Simulation summary

Formula  Space group  Case  Method  Result
delafossite ScCuO2  R-3m  -0.8% uniaxial strain along [1-100]  r2SCAN  total (electronic + ionic) dielectric constant 12.4
BaCsP  P4/nmm, tetragonal  -  PBEsol  lowest optical-branch frequency at the BZ center (negative for an imaginary mode) 22.56 1/cm